First-principles data

At the DFT-r2SCAN level, the (01-13) face of Hf<sub>2</sub>ZrTaFe<sub>8</sub> in P3m1 shows an E<sub>surf</sub> of 2.6 J/m^2.
According to DFT-r2SCAN, CuAlSn<sub>2</sub>As<sub>4</sub> in I-4 has a net spin moment of 0.0 Bohr magnetons per atom.
According to r2SCAN+U, Mg<sub>5</sub>V<sub>3</sub>O<sub>8</sub> in Amm2 has a modulus of rigidity (G) of 122 GPa and an E of 297 GPa.
According to r2SCAN+U, CeMoO<sub>3</sub> in Pnma has a modulus of rigidity (G) of 69 GPa and an E of 184 GPa.
At the r2SCAN+U level, MnAlO<sub>2</sub>(BO<sub>3</sub>) in P-1 shows a calculated minimum direct band gap of 2.31 eV.
At the DFT-r2SCAN level, HfZr3C2 in R-3m shows a net spin moment of 0.0 Bohr magnetons per atom.
According to DFT-r2SCAN, Pb2TiReO6 (31-1) in C2/m has an E<sub>surf</sub> of 1.0 J/m^2.
At the DFT-PBEsol level, the (10-11) face of ZrTa<sub>2</sub>N<sub>2</sub> in P6<sub>3</sub>/mmc shows an E<sub>surf</sub> of 2.6 J/m^2.
At the DFT-r2SCAN level, Ti<sub>5</sub>W<sub>3</sub>In<sub>2</sub> in Pmmm shows a net spin moment of 0.0 Bohr magnetons per atom.
According to DFT-r2SCAN, the (112) face of Mn<sub>4</sub>Ir<sub>2</sub>PtGa in Imm2 has an E<sub>surf</sub> of 1.9 J/m^2.
According to DFT-r2SCAN, the (012) face of BeZnP<sub>2</sub> in Pca2<sub>1</sub> (remark: may be polar) has an E<sub>surf</sub> of 0.8 J/m^2.
At the DFT-r2SCAN level, In4B in R-3m shows an enthalpy of formation of 0.1 eV atom⁻¹.